{"formula": "MgLaNi2P2", "sg": "P-3m1, trigonal", "xc": "DFT-PBEsol", "theoretical energy band gap [eV]": 0.00}